Calculated properties

DFT (r2SCAN) predicts that an O atom (bonded to 2 Si at 1.62 to 1.72 Å and 1 Mo at 2.42 Å; 2.3 Å into the amorphous SiO2 from the electrode's outer plane) in a stack of Mo(110)/amorphous SiO2/Mo(110) with an excess of 1.8 O atoms nm⁻² (remark: one small model of the interface; the stack has a lower, rebuilt form) has a Bader partial charge q of oxygen (ground state) of -1.69 e and a screening charge (electrons gained) on the core-hole atom in bands within roughly 1 eV of E_F of -0.01.
DFT (r2SCAN) gives a Ga monovacancy neighboring a H interstitial defect (V_{Ga}–H_{i}) in β-Ga2O3 (charge -2, on the Ga site with 4 O at 1.84 to 1.87 Å, the Ga site with 4 O at 1.84 to 1.87 Å and the Ga site with 4 O at 1.84 to 1.87 Å, atom: O with 3 Ga at 1.89 to 1.94 Å, 2.0 Å from the defect) a ground-state q_Bader(O) of -1.27 e and a change in O Bader charge relative to the perfect crystal of 0.04 e.
DFT (r2SCAN) gives C incorporated on the Si sublattice neighboring an O monovacancy (CSi–VO) in quartz (SiO2) [P3_221] (charge +2) an O Bader charge (one atom, 2.3 Å from the defect center) of -1.60 e, a Si Bader charge (one atom, 2.4 Å from the defect center) of 3.21 e, a ⟨q_Bader⟩ over 2 O atoms at 2.5 Å from the defect centre of -1.60 e, an O Bader charge (one atom, 2.8 Å from the defect center) of -1.33 e, an O Bader charge (one atom, 3.0 Å from the defect center) of -1.37 e and an O Bader charge (one atom, 3.4 Å from the defect center) of -1.36 e.
DFT (r2SCAN) gives C incorporated on the Al sublattice neighboring the O self-interstitial (C_{Al}–O_{i}) in α-Al2O3 (charge -3) a ⟨q_Bader⟩ over 2 O atoms at 3.2 Å from the defect centre of -1.65 e and an O Bader charge (one atom, 3.5 Å from the defect center) of -1.67 e.
r2SCAN on r2SCAN+rVV10 geometries predicts that a surface O atom (bonded to 2 Zr, and to Si of the adsorbate; 0.2 Å above the adsorbate-free surface's top heavy atom) beside reacted Si2Cl6 (split into Cl4Si2 (on O and Zr) and 2 × Cl (on Zr)) on clean monoclinic ZrO2(-111) slab (coverage 0.75 per nm²) (remark: other products may be lower) has a ground-state partial charge on O from Bader analysis of -1.52 e and a final-state Bader charge of O, including the core-hole charge of -0.90 e.
DFT (r2SCAN) predicts that Al incorporated on the Ga sublattice neighboring an In monovacancy (AlGa–VIn) in InGaZnO4 [P2/m] (Ga and Zn ordered in rows, charge -3, on the In site with 6 O at 2.15 to 2.21 Å) has an O Bader charge (one atom, 1.2 Å from the defect center) of -1.42 e, an O Bader charge (one atom, 1.9 Å from the defect center) of -1.43 e, a ⟨q_Bader⟩ over 2 O atoms at 2.8 Å from the defect centre of -1.27 e, an In Bader charge (one atom, 2.8 Å from the defect center) of 1.94 e, an In Bader charge (one atom, 2.9 Å from the defect center) of 1.93 e and an O Bader charge (one atom, 3.0 Å from the defect center) of -1.43 e.
DFT (r2SCAN) predicts that interstitial Ir in monoclinic HfO2 [P21/c] (charge +1) has an O Bader charge (one atom, 3.4 Å from the defect center) of -1.36 e and a ⟨q_Bader⟩ over 2 O atoms at 4.2 Å from the defect centre of -1.34 e.
r2SCAN on r2SCAN+rVV10 geometries gives a surface O atom (bonded to 3 Y; 0.3 Å below the surface's top heavy atom) of fluorinated (111) face of bixbyite-structured Y2O3 carrying 9.3 fluorine atoms per square nanometer (remark: one of several forms of this termination) a ground-state partial charge on O from Bader analysis of -1.42 e and a final-state Bader charge of O, including the core-hole charge of -0.83 e.
DFT (r2SCAN) gives interstitial O in bixbyite In2O3 [Ia-3] (charge -2, atom: O with 4 In at 2.14 to 2.21 Å and 6 O at 2.56 to 2.61 Å, part of the defect) a ground-state q_Bader(O) of -1.27 e and a change in O Bader charge relative to the perfect crystal of 0.02 e.
r2SCAN on r2SCAN+rVV10 geometries gives an O atom (bonded to H and C, and to Mo of the surface) of intact adsorbed tBuCOOH on bare Mo(110) (coverage 0.89 per nm²) a ground-state partial charge on O from Bader analysis of -1.21 e, a final-state Bader charge of O, including the core-hole charge of -0.84 e and a gain in QTAIM electron population of the adsorbate due to the core hole (exaggerates the charge transfer) of 0.55.
DFT (r2SCAN) gives an additional O atom in a-Ir45Ta55 (in one cell, at the highest saddle of the easiest endless path, with nearby atoms Ta 2.01, Ta 2.04, Ta 2.12, Ir 2.21 Å away) (remark: a learned potential made the glass) a partial charge on oxygen from Bader analysis of -1.25 e, an O partial volume (approx.) of 8.1 Å^3 and a greatest distance moved by a host atom (one of the tantalum atoms) of 0.49 Å.
DFT (r2SCAN) predicts that an oxygen divacancy (VO–VO) in wurtzite BeO (charge 0, atom: O with 4 Be at 1.64 to 1.66 Å, 2.7 Å from the defect) (remark: leaves out electrons in basins with no nucleus) has a ground-state q_Bader(O) of -1.75 e and a change in O Bader charge relative to the perfect crystal of -0.03 e.
r2SCAN on r2SCAN+rVV10 geometries predicts that an O atom (bonded to 3 Ru of the surface; one of 2 alike) of reacted O2 (split into 2 × O (on Ru)) on (2×2)-O/Ru(0001) (0.25 ML, hcp hollow) (coverage 0.99 per nm²) (remark: other products may be lower) has a ground-state partial charge on O from Bader analysis of -0.77 e, a final-state Bader charge of O, including the core-hole charge of -0.61 e and a gain in QTAIM electron population of the adsorbate due to the core hole (exaggerates the charge transfer) of 0.85.
DFT (r2SCAN) predicts that an O interstitial defect (O_{i}) in Os [P6_3/mmc] (most stable site, O next to 4 Os) has a q_Bader(O) of -0.97 e and a QTAIM atomic basin volume of O of 6.8 Å^3.
DFT (r2SCAN) gives a La monovacancy neighboring a H interstitial defect (V_{La}–H_{i}) in rhombohedral LaAlO3 [R-3c] (charge -2, atom: O with 2 Al at 1.87 Å and 3 La at 2.54 to 2.66 Å, 2.7 Å from the defect) a ground-state q_Bader(O) of -1.56 e and a change in O Bader charge relative to the perfect crystal of -0.01 e.
r2SCAN on r2SCAN+rVV10 geometries predicts that an O atom (bonded to C and Hf; accepting an H bond from O; one of 4 alike) of intact adsorbed Hf(OMe)4 on (111)-oriented TiN with O on every N site of the next growth layer and H attached to one of every three such O atoms (coverage 1.08 per nm²) (remark: an idealized termination; the hole is probably overscreened in this small cell) has a final-state Bader charge of O, including the core-hole charge of -0.71 e and a gain in QTAIM electron population of the adsorbate due to the core hole (exaggerates the charge transfer) of 0.39.